DFT results

We ran HSE06 hybrid DFT on the point defect Ta_W in hexagonal Laves phase Be2W (1 in 12) (remark: doubtful: it includes the strain energy of another functional's geometry) and found that its substitution energy E_sub is 0.2 eV.

We ran r2SCAN+SOC on the (1 1 0) surface plane of AuSb (Fm-3m, No. 225) (10.0 Å film) and found that its electron work function is 4.8 eV.

We ran PBEsol+DMFT on a neutral Ga vacancy in Cr3GaC (Cmcm) (30-atom cell) and found that its largest paramagnetic-state d-shell local moment at long times is 0.758 Bohr magnetons and its max. instantaneous d moment is 2.162 Bohr magnetons.

We ran PET-MAD-S 1.6 (machine-learned potential) on C2HfMoN2TaZr (C2/m, No. 12) and found that its elastic-constant Debye temperature T_D is 517.5 K.